{"compound": "barium silver oxide (BaAgO₂)", "space_group": "#123", "method": "DFT (PBEsol)", "density of states within about 0.4 eV of the Fermi energy [states/eV per atom]": 0.230}